Simulation summary

crystal	symmetry	method	shortest B–X distance (X in the first shell) [Å]	distance from boron to the furthest atom in its first coordination sphere [Å]
Al$_{3}$B$_{5}$As$_{8}$	Pm, monoclinic	rev-vdW-DF2	1.731	2.154
GaB$_{4}$P$_{5}$	Cm, monoclinic	PBE	1.961	2.029